Calculated properties

Task: estimate the r²SCAN+rVV10 result for wurtzite GaN with Sr on 25% of the cation sites and Hf on 25% of the cation sites (stress-free, one quasi-random Ga24Sr12Hf12N48 cell).
Answer: effective CN of Ga 3.8, average first-shell bond length of Ga 1.973 Å, effective CN of Sr 4.2, average first-shell bond length of Sr 2.481 Å, effective CN of Hf 3.8 and average first-shell bond length of Hf 2.048 Å

Task: estimate the r²SCAN+rVV10 result for boron-doped wurtzite GaN (4.17% of cation sites) ((0001) film, +1% biaxial strain, one Ga46B2N48 SQS).
Answer: effective CN of Ga 4.0, average first-shell bond length of Ga 1.951 Å, effective CN of B 4.0, average first-shell bond length of B 1.665 Å, effective CN of N 3.8 and average first-shell bond length of N 1.926 Å

Task: estimate the r²SCAN+rVV10 result for nonpolar layered hexagonal GaN with its layers kept flat and 25% of its cation sites taken by Sc in unbroken chains along c (σ = 0, Ga36Sc12N48 supercell).
Answer: effective CN of Ga 4.0, average first-shell bond length of Ga 1.990 Å, effective CN of Sc 4.6, average first-shell bond length of Sc 2.117 Å, effective CN of N 4.1 and average first-shell bond length of N 2.018 Å

Task: estimate the r²SCAN+rVV10 result for (Li, Nb) co-doped layered hexagonal GaN with 12.5% Li and 12.5% Nb on the cation sites, layers held flat (unstressed, disorder represented by a single Ga36Li6Nb6N48 quasirandom cell).
Answer: effective CN of Ga 3.7, average first-shell bond length of Ga 1.951 Å, effective CN of Nb 4.0, average first-shell bond length of Nb 1.974 Å, effective CN of Li 3.8 and average first-shell bond length of Li 2.055 Å

Task: estimate the r²SCAN+rVV10 result for rock-salt Ga0.75Sc0.25N doped with 12.5 at.% In (cation basis) (unstressed, disorder represented by a single Ga30Sc12In6N48 quasirandom cell).
Answer: effective CN of Ga 5.8, average first-shell bond length of Ga 2.137 Å, effective CN of Sc 5.9, average first-shell bond length of Sc 2.208 Å, effective CN of In 5.9 and average first-shell bond length of In 2.240 Å

Q: What does r²SCAN+rVV10 give for (Zn, Ta) co-doped layered hexagonal GaN with 16.7% Zn and 8.33% Ta on the cation sites, layers held flat (unstressed, disorder represented by a single Ga36Zn8Ta4N48 quasirandom cell)?
A: The effective CN of Ga is 3.7, the average first-shell bond length of Ga is 1.957 Å, the effective CN of Zn is 3.7, the average first-shell bond length of Zn is 2.020 Å, the effective CN of Ta is 4.0 and the average first-shell bond length of Ta is 1.982 Å.

Task: estimate the r²SCAN+rVV10 result for Zn-Si co-doped wurtzite GaN with 16.7% Zn and 16.7% Si on the cation sites ((0001) film, -2% biaxial strain, one Ga32Zn8Si8N48 SQS).
Answer: effective CN of Ga 3.9, average first-shell bond length of Ga 1.917 Å, effective CN of Zn 3.9, average first-shell bond length of Zn 1.985 Å, effective CN of Si 3.9 and average first-shell bond length of Si 1.757 Å

Task: estimate the r²SCAN+rVV10 result for tetragonal ZrO2:Ga,Nb (P42/nmc, 6.25% Ga and 6.25% Nb relative to all cations) (unstressed, disorder represented by a single Zr28Ga2Nb2O64 quasirandom cell).
Answer: effective CN of Ga 4.0, average first-shell bond length of Ga 1.888 Å, effective CN of Zr 6.4, average first-shell bond length of Zr 2.140 Å, effective CN of Nb 5.4 and average first-shell bond length of Nb 1.988 Å